First-principles data

When GaBNP (space group #156) is calculated with DFT (PBE), the ΔEf is -0.39 eV per atom.

We ran rev-vdW-DF2 on ordered Sn0.5Si0.5TeF (space group #31) and found that its ΔEf is -1.22 eV per atom.

We ran DFT (PBEsol) on Mg2Cd (space group #225) and found that its ΔEf is 0.04 eV per atom.

We ran TPSS on CdSnSe2 (space group #99) (remark: doubtful: it includes the strain energy of another functional's geometry) and found that its ΔEf is -0.29 eV per atom.

We ran DFT-LDA on MnFeNi6 (space group #123) and found that its ΔEf is -0.04 eV per atom.

We ran DFT-LDA on Sc2Bi2Te3 (space group #166) and found that its ΔEf is -0.88 eV per atom.

We ran SCAN on Mg2SSe (space group Cm) (remark: doubtful: it includes the strain energy of another functional's geometry) and found that its ΔEf is -1.56 eV per atom.

We ran RPBE on RhCo (space group Imma) (remark: doubtful: it includes the strain energy of another functional's geometry) and found that its ΔEf is 0.07 eV per atom.

We ran AM05 on Ta3AlC2 (space group #194) and found that its ΔEf is -0.62 eV per atom.

When Na6SbBi (space group #187) is calculated with DFT (PBEsol), the ΔEf is -0.40 eV per atom.

We ran DFT (PBEsol) on ZrNbRe2 (space group C2/m) and found that its ΔEf is -0.11 eV per atom.

When a sheet of W3Se5S is calculated with DFT (PBE), the ΔEf is -0.61 eV per atom.